Calculated properties

Y2Te3 (space group C2/m, #12)
functional: r2SCAN shifted to the HSE06 gap with spin–orbit coupling
589 nm refractive index for polarization 4° off the c-axis: 3.74
b-axis refractive index at 589 nm: 3.81
refractive index at 589 nm nearly normal to the bc plane: 3.82

LaCu2Sn2 (space group P4/nmm, #129)
functional: r2SCAN
main component Vzz of the EFG tensor at La: 4.07 ×10²¹ V/m²
La quadrupolar asymmetry parameter ηQ: 0.00
magnitude of the La quadrupole coupling constant: 20.3 MHz
highest nuclear quadrupole resonance frequency of lanthanum: 4.35 MHz

Sc2HfIr3 (space group Cmmm, #65)
functional: r2SCAN
D(EF): 0.30 per eV per atom

Mg2Cu3Ga2 (space group C2/m, #12)
functional: r2SCAN
reflectivity at 450 nm: 63 %
reflectivity at 550 nm: 70 %
reflectivity at 633 nm: 69 %
reflectivity at 650 nm: 68 %

MgNi2O4 (space group P-1, #2)
functional: HSE06
calculated bandgap energy: 2.03 eV

YAg2ScSe4 (space group P2/m, #10)
functional: r2SCAN
elastic stiffness constant C44: 32.4 GPa
elastic stiffness constant C55: 15.5 GPa
elastic stiffness constant C66: 7.9 GPa
elastic stiffness constant C15: 5.1 GPa
elastic stiffness constant C25: 2.9 GPa
elastic stiffness constant C35: -14.1 GPa

TmIr3B2 (space group P6/mmm)
functional: r2SCAN
5d orbital population per Tm atom (occupied states): 2.1
occupied Tm 5d band centre relative to EF: -3.37 eV
5d orbital population per Ir atom (occupied states): 7.8
occupied Ir 5d band centre relative to EF: -3.80 eV
2p orbital population per B atom (occupied states): 2.5
occupied B 2p band centre relative to EF: -5.19 eV

Ra2Eu(BO3)2 (space group C2/m, #12)
functional: r2SCAN
net spin moment: 0.64 Bohr magnetons per atom

Zn2SiO4 (space group I-42d, #122)
functional: r2SCAN
main component Vzz of the EFG tensor at O: -7.53 ×10²¹ V/m²
O quadrupolar asymmetry parameter ηQ: 0.41
magnitude of the O quadrupole coupling constant: 4.66 MHz
highest nuclear quadrupole resonance frequency of oxygen: 1.36 MHz

Ba4Ga4SnSe12 (space group P-421c)
functional: r2SCAN+rVV10
elastic stiffness constant C11: 53.0 GPa
elastic stiffness constant C12: 33.9 GPa
elastic stiffness constant C13: 20.4 GPa
elastic stiffness constant C33: 72.5 GPa
elastic stiffness constant C44: 16.8 GPa
elastic stiffness constant C66: 22.8 GPa

C9H25IN3NaO (space group C2/m, #12)
functional: r2SCAN+rVV10
calculated bandgap energy: 4.65 eV

Ti3Rh2Ga3 (space group P-62m, #189)
functional: r2SCAN
mean Bader basin volume V_Bader of Ti: 10.1 Å³
mean Bader basin volume V_Bader of Rh: 19.9 Å³
mean Bader basin volume V_Bader of Ga: 18.1 Å³

C10H18O4Sn2 (space group P-1, #2)
functional: r2SCAN+rVV10
electron effective mass along an axis tilted 11 degrees from [011]: 22 m₀
electron effective mass along an axis tilted 20 degrees from [11−1]: 41 m₀

Y5Sb2 (space group C2/c, #15)
functional: r2SCAN+rVV10
V/N: 29.7 Å^3/atom

LuZrGe4 (space group Amm2, #38)
functional: r2SCAN
spectral extent of optical hyperbolicity: 0.00 eV
average imaginary part of the interband relative permittivity (800–2500 nm): 37

RbAlThSe4 (space group P21/m, #11)
functional: r2SCAN+rVV10
4p orbital population per Se atom (occupied states): 4.7
occupied Se 4p band centre relative to the VBM: -2.04 eV

Y2Rh5Ga4 (space group Fmmm, #69)
functional: r2SCAN
CIELAB lightness L*: 80
CIELAB a*: 2
CIELAB b*: 5
C*ab: 5

CaMg2 (space group Fd-3m)
functional: r2SCAN
imaginary dielectric function ε2 (interband only) at 3 eV: 6.2
imaginary dielectric function ε2 (interband only) at 5 eV: 2.7

AgCrO3F (space group C2/m, #12)
functional: r2SCAN
average net Bader charge per Ag atom: 0.88 e
average net Bader charge per Cr atom: 2.21 e
average net Bader charge per O atom: -0.82 e
average net Bader charge per F atom: -0.63 e

TiCrB4 (space group Immm, #71)
functional: r2SCAN
formation energy per atom: -0.71 eV atom⁻¹

Sr4Th3PuN8 (space group R-3m, #166)
functional: r2SCAN
CBM effective mass: 8.50 m₀

LaMg9Ag2 (space group I41/amd, #141)
functional: r2SCAN
average net Bader charge per La atom: 1.22 e
average net Bader charge per Ag atom: -4.13 e

RbCo(SO4)2 (space group P-1)
functional: r2SCAN+U
largest sphere-integrated spin magnetic moment: 3.05 μ_B

MgCd2MnTe4 (space group Pmm2)
functional: r2SCAN
antiferromagnetic transition temperature: 38 K
TMF: 97 K
ΘCW: -101 K
magnon bandwidth: 10 meV
maximum magnon propagation speed: 6.9 km s⁻¹
minimum spin-wave velocity: 2.5 km s⁻¹